low-density amorphous InGaZnO4 (4.75 g/cm³), O atom (bonded to 2 In and 1 Ga; 3.90 Å from the defect) (the lower in coupling of 2 such) at interstitial H (charge -1; as H on metal; nearest metals Ga at 1.5 Å, In at 3.0 Å, Ga at 3.2 Å, Ga at 3.4 Å and Ga at 3.5 Å)
functional: DFT-r2SCAN
remark: such values missed their lab check; a learned potential made the glass; usually not the lowest form at this charge
C_Q(¹⁷O): -3.93 MHz
asymmetry parameter η of the electric field gradient tensor: 0.58